DFT results

Task: estimate the HISS result for a Si dangling bond (backed by two N and one O) with added O near the interface of Si4O5N2 on Si(001) (1.9 Å into the amorphous Si4O5N2 from interface 1) (remark: one site in one model; the site was built around H, so may be tight; a lower structure may be missing; the passivant also bonds to other atoms; not checked against measurements).
Answer: passivation reaction energy referenced to molecular O₂ (EF at Si mid-gap, negative = exothermic) -3.52 eV and passivation reaction energy (negative if exothermic) from H2O, releasing H2 (Fermi level at mid-gap of Si) -0.77 eV